Crystal, Symmetry, Case, Method, Remark, Result, measured
Ta₃HfW₂, "P4/mmm, no. 123", -, optB88-vdW, -, D(E) averaged from about 0.2 eV below to about 0.2 eV above E_F 1.042 states/eV per atom, -
Bi₄S₃O₄, "Amm2, no. 38", -, DFT (LDA), -, formation energy from the elements -1.09 eV per atom, -
LiSb₃O₄Cl₂, "Amm2, no. 38", +2% biaxial strain in the (100) plane, vdW-DF3-opt2, -, strain energy 5.133 meV/atom; mean in-plane stress σ_∥ (positive = tensile) 2.499 GPa, -
VNO₅, "P4/nmm, no. 129", -, BEEF-vdW, -, effective mass of electrons 2.87 mₑ, -
TiNbWAl, "Cmm2, no. 35", -, DFT-r2SCAN, -, D(E) averaged from about 0.4 eV below to about 0.4 eV above E_F 0.534 states/eV per atom, -
TaV₃In₂C₂, "P3m1, no. 156", -, PET-MAD-S 1.6 (machine-learned potential), -, cell volume per atom 13.9 A^3/atom, -
Ba₄BiAs₃O₁₀, "P1, no. 1", on the lattice of Ba4BiSb3O10, HISS, -, computed lowest direct band-gap energy E_dir 3.998 eV, -
Ag₃NbS₃Se, "R3m, no. 160", -, PET-OMat-S (machine-learned potential), -, formation energy from the elements -0.48 eV per atom, -
Ti₃C₂Ge MAX phase, -, +0.8% biaxial strain in the (0001) plane, DFT-r2SCAN, -, computed band gap 0.00 eV, "unstrained Ti3C2Ge (MAX phase, P63/mmc): band gap = 0 eV (a metal, no gap)"
Ag₂BaGeCl₆, "R3, no. 146", -, DFT-r2SCAN, -, lowest zone-center optical phonon frequency (negative if imaginary) 34.93 1/cm; ⟨ε_∞⟩ 3.594; directionally averaged long-wavelength refractive index 1.896; extraordinary minus ordinary refractive index -0.044, -
NbWSiC₃, "P3m1, no. 156", -0.8% biaxial strain in the (10-10) plane, r²SCAN+SOC, -, cell volume per atom 12.3 A^3/atom, -
TaSn₂S₂Se₄, "P3m1, no. 156", -, rVV10, -, second-order elastic constant C33 39.22 GPa; second-order elastic constant C44 9.47 GPa; Poisson's ratio (Voigt–Reuss–Hill average) 0.272, -
NiSi2, Fm-3m, "+2.25% biaxial strain in the (110) plane, other dimensions held", DFT-HSE06, -, computed band gap 0.00 eV, -
MnAlO₃, "R3̄, no. 148", -, DFT-r2SCAN, not the ground state, formation energy from the elements -2.59 eV per atom, -
ZrAuGa, "F4̄3m, no. 216", -, WC, -, lowest zone-center optical phonon frequency (negative if imaginary) 166.0 1/cm, -
ordered In₀.₂Ga₀.₈As, "Imm2, no. 44", -, DFT-HSE06, -, computed band gap 1.02 eV, "In0.2Ga0.8As (alloy, F-43m): band gap = 1.13 eV (film, 300 K, direct, epitaxial single crystal on (100) GaAs, n = 1e17 to 1e18 cm-3, electroreflectance)"